First-principles data

At the DFT-r2SCAN level, monoclinic Cs2ZrGe2O7 [C2/c] shows a distance to the next valence band of 0.00 eV.